Computed values

With DFT-HSE06, we obtain for a N dopant on an O site (2-fold site) in NaBiHf₂O₆ [R3] (1 of 18 replaced) a calculated widest gap in the density of states around EF of 2.248 eV, a calculated HOMO-LUMO energy gap ΔEHL of 1.390 eV, a total spin magnetic moment of the cell of 1 μ_B and a largest atomic spin magnetic moment of 0.523 μ_B.

With DFT-PBEsol, we obtain for TiNb2Ge2 [P4/mbm] a near-Fermi-level density of states (DOS, window half-width ≈ 0.2 eV) of 0.346 states/eV per atom.